{"formula": "CuPtSb", "sg": "Cmce", "case": "(001) surface, 6.4 Å film", "xc": "DFT-r2SCAN", "average distance from each atom to its closest neighbor [angstrom]": 2.555, "z_max − z_min of the slab's atomic positions [angstrom]": 5.793, "min. internuclear distance [angstrom]": 2.513}
{"formula": "Ti4Mo(110) surface", "sg": "I4/m", "case": "10.1 Å thick", "xc": "DFT-r2SCAN", "average distance from each atom to its closest neighbor [angstrom]": 2.625, "z_max − z_min of the slab's atomic positions [angstrom]": 8.625, "min. internuclear distance [angstrom]": 2.507}
{"formula": "VP4(001) surface", "sg": "C2/m", "case": "14.6 Å thick", "xc": "DFT-r2SCAN", "average distance from each atom to its closest neighbor [angstrom]": 2.202, "z_max − z_min of the slab's atomic positions [angstrom]": 13.15, "min. internuclear distance [angstrom]": 2.075}
{"formula": "ordered Hf0.5Zr0.25Ti0.25N(11-20) surface", "sg": "R-3m", "case": "4.7 Å thick", "xc": "DFT-r2SCAN", "average distance from each atom to its closest neighbor [angstrom]": 2.157, "z_max − z_min of the slab's atomic positions [angstrom]": 3.078, "min. internuclear distance [angstrom]": 2.074}
{"formula": "RhPt2Cu8(100) surface", "sg": "C2/m", "case": "12.7 Å thick", "xc": "DFT-r2SCAN", "average distance from each atom to its closest neighbor [angstrom]": 2.524, "z_max − z_min of the slab's atomic positions [angstrom]": 11.78, "min. internuclear distance [angstrom]": 2.490}
{"formula": "CrB2(11-20) surface", "sg": "R-3m", "case": "8.7 Å thick", "xc": "DFT-PBEsol", "average distance from each atom to its closest neighbor [angstrom]": 1.824, "z_max − z_min of the slab's atomic positions [angstrom]": 7.419, "min. internuclear distance [angstrom]": 1.632}
{"formula": "Zr4AuGaN2", "sg": "P-6m2", "case": "(11-20) surface, 4.9 Å film", "xc": "DFT-r2SCAN", "average distance from each atom to its closest neighbor [angstrom]": 2.307, "z_max − z_min of the slab's atomic positions [angstrom]": 3.730, "min. internuclear distance [angstrom]": 2.070}
{"formula": "BSi2P(110) surface", "sg": "I-42d", "case": "5.3 Å thick", "xc": "DFT-r2SCAN", "average distance from each atom to its closest neighbor [angstrom]": 2.012, "z_max − z_min of the slab's atomic positions [angstrom]": 4.165, "min. internuclear distance [angstrom]": 1.916}
{"formula": "RhAl8(100) surface", "sg": "I4/mmm", "case": "4.2 Å thick", "xc": "DFT-r2SCAN", "average distance from each atom to its closest neighbor [angstrom]": 2.720, "z_max − z_min of the slab's atomic positions [angstrom]": 2.814, "min. internuclear distance [angstrom]": 2.656}
{"formula": "RbK2Cl3(010) surface", "sg": "Immm", "case": "12.7 Å thick", "xc": "DFT-r2SCAN", "average distance from each atom to its closest neighbor [angstrom]": 3.165, "z_max − z_min of the slab's atomic positions [angstrom]": 9.801, "min. internuclear distance [angstrom]": 3.143}
{"formula": "TaVB4(11-20) surface", "sg": "P6/mmm", "case": "6.1 Å thick", "xc": "DFT-r2SCAN", "average distance from each atom to its closest neighbor [angstrom]": 1.936, "z_max − z_min of the slab's atomic positions [angstrom]": 4.603, "min. internuclear distance [angstrom]": 1.722}
{"formula": "ordered In0.5Al0.5P0.5Sb0.5(11-20) surface", "sg": "P3m1", "case": "6.3 Å thick", "xc": "DFT-HSE06", "average distance from each atom to its closest neighbor [angstrom]": 2.511, "z_max − z_min of the slab's atomic positions [angstrom]": 5.201, "min. internuclear distance [angstrom]": 2.303}
{"formula": "UN2(111) surface", "sg": "Fm-3m", "case": "9.0 Å thick", "xc": "DFT-HSE06", "average distance from each atom to its closest neighbor [angstrom]": 2.253, "z_max − z_min of the slab's atomic positions [angstrom]": 7.494, "min. internuclear distance [angstrom]": 2.249}
{"formula": "Ca3La4", "case": "thin (101)-oriented layer, thickness ≈ 11 Å, indexed as {771} in the underlying cubic cell, Li substituted for the outermost Ca", "xc": "DFT-PBEsol", "average distance from each atom to its closest neighbor [angstrom]": 3.486, "vertical distance between the top and bottom atoms [angstrom]": 9.929, "substituent–host NN distance in the slab [angstrom]": 3.455}
{"formula": "Ti5O2", "sg": "C2/c", "case": "(001) surface, 10.7 Å film", "xc": "DFT-r2SCAN", "average distance from each atom to its closest neighbor [angstrom]": 2.043, "z_max − z_min of the slab's atomic positions [angstrom]": 9.303, "min. internuclear distance [angstrom]": 1.960}
{"formula": "TaMn", "sg": "Pm-3m", "case": "(110) surface, 10.7 Å film", "xc": "DFT-r2SCAN", "average distance from each atom to its closest neighbor [angstrom]": 2.580, "z_max − z_min of the slab's atomic positions [angstrom]": 8.602, "min. internuclear distance [angstrom]": 2.503}
{"formula": "CaLa4Zn5(110) surface", "sg": "P4/mmm", "case": "5.2 Å thick", "xc": "DFT-r2SCAN", "average distance from each atom to its closest neighbor [angstrom]": 3.034, "z_max − z_min of the slab's atomic positions [angstrom]": 2.980, "min. internuclear distance [angstrom]": 3.017}
{"formula": "RaPbTeO6", "sg": "P312", "case": "(11-20) surface, 5.5 Å film", "xc": "DFT-HSE06", "average distance from each atom to its closest neighbor [angstrom]": 1.977, "z_max − z_min of the slab's atomic positions [angstrom]": 5.427, "min. internuclear distance [angstrom]": 1.800}
{"formula": "WCr2(001) surface", "sg": "I4/mmm", "case": "13.2 Å thick", "xc": "DFT-PBEsol", "average distance from each atom to its closest neighbor [angstrom]": 2.512, "z_max − z_min of the slab's atomic positions [angstrom]": 11.67, "min. internuclear distance [angstrom]": 2.492}
{"formula": "Y2SnC(10-10) surface", "sg": "P63/mmc", "case": "15.5 Å thick", "xc": "DFT-r2SCAN", "average distance from each atom to its closest neighbor [angstrom]": 2.615, "z_max − z_min of the slab's atomic positions [angstrom]": 14.34, "min. internuclear distance [angstrom]": 2.343}
{"formula": "MnCu2Zn6(010) surface", "sg": "C2/m", "case": "5.7 Å thick", "xc": "DFT-PBEsol", "remark": "not the ground state", "average distance from each atom to its closest neighbor [angstrom]": 2.561, "z_max − z_min of the slab's atomic positions [angstrom]": 3.841, "min. internuclear distance [angstrom]": 2.514}
{"formula": "Mg3Sc3Pd2Au(10-10) surface", "sg": "P-62m", "case": "18.7 Å thick", "xc": "DFT-r2SCAN", "average distance from each atom to its closest neighbor [angstrom]": 2.731, "z_max − z_min of the slab's atomic positions [angstrom]": 17.02, "min. internuclear distance [angstrom]": 2.628}
{"formula": "CaZrIr2(110) surface", "sg": "P4/mmm", "case": "11.4 Å thick", "xc": "DFT-r2SCAN", "average distance from each atom to its closest neighbor [angstrom]": 2.795, "z_max − z_min of the slab's atomic positions [angstrom]": 9.875, "min. internuclear distance [angstrom]": 2.631}
{"formula": "Sr4Mg3Ag", "case": "thin (110)-oriented layer, ~11 Å thick, indexed on the ordered crystal's axes, outermost Sr replaced by Ca", "xc": "DFT-PBEsol", "average distance from each atom to its closest neighbor [angstrom]": 3.286, "vertical distance between the top and bottom atoms [angstrom]": 8.520, "substituent–host NN distance in the slab [angstrom]": 3.293}
{"formula": "V5Mn6Ge(010) surface", "sg": "Cmmm", "case": "6.0 Å thick", "xc": "DFT-r2SCAN", "remark": "doubtful", "average distance from each atom to its closest neighbor [angstrom]": 2.571, "z_max − z_min of the slab's atomic positions [angstrom]": 4.367, "min. internuclear distance [angstrom]": 2.560}
{"formula": "InAl3N4", "sg": "R3m", "case": "(11-20) surface, 8.0 Å film", "xc": "DFT-HSE06", "average distance from each atom to its closest neighbor [angstrom]": 1.870, "z_max − z_min of the slab's atomic positions [angstrom]": 7.068, "min. internuclear distance [angstrom]": 1.772}
{"formula": "YNi4Ga2Al(10-10) surface", "sg": "R-3m", "case": "4.6 Å thick", "xc": "DFT-PBEsol", "average distance from each atom to its closest neighbor [angstrom]": 2.389, "z_max − z_min of the slab's atomic positions [angstrom]": 3.732, "min. internuclear distance [angstrom]": 2.296}
{"formula": "Y3Fe4Ga4", "sg": "I-43m", "case": "(001) surface, 7.3 Å film", "xc": "DFT-PBEsol", "average distance from each atom to its closest neighbor [angstrom]": 2.489, "z_max − z_min of the slab's atomic positions [angstrom]": 6.479, "min. internuclear distance [angstrom]": 2.214}
{"formula": "CrAl", "sg": "P4/nmm", "case": "(100) surface, 11.9 Å film", "xc": "DFT-r2SCAN", "average distance from each atom to its closest neighbor [angstrom]": 2.439, "z_max − z_min of the slab's atomic positions [angstrom]": 10.79, "min. internuclear distance [angstrom]": 2.185}
{"formula": "W6Mo", "sg": "I4/mmm", "case": "(101) surface, 9.4 Å film", "xc": "DFT-r2SCAN", "average distance from each atom to its closest neighbor [angstrom]": 2.627, "z_max − z_min of the slab's atomic positions [angstrom]": 8.523, "min. internuclear distance [angstrom]": 2.557}
{"formula": "chalcopyrite AgInSe2(110) surface", "sg": "I-42d", "case": "6.4 Å thick", "xc": "DFT-r2SCAN", "average distance from each atom to its closest neighbor [angstrom]": 2.558, "z_max − z_min of the slab's atomic positions [angstrom]": 5.038, "min. internuclear distance [angstrom]": 2.507}
{"formula": "In2TeS", "sg": "Pmn21", "case": "(110) surface, 15.6 Å film", "xc": "DFT-PBEsol", "average distance from each atom to its closest neighbor [angstrom]": 2.614, "z_max − z_min of the slab's atomic positions [angstrom]": 12.84, "min. internuclear distance [angstrom]": 2.506}